First-principles data

Crystal & Symmetry & Functional & Result \\
\hline
BiSc$_{4}$Te$_{3}$ & I4/mmm & Meep, on r2SCAN+rVV10 & wire-grid extinction ratio at 365 nm 19.5 dB; wire-grid transmittance at 365 nm 68 % \\
Fe$_{4}$GaMn & P$\bar{1}$ & r2SCAN & density 7.70 g/cm³; energy above competing phases 50 meV/atom; cohesive energy 4.17 eV/atom; states at Fermi level 0.57 per eV per atom \\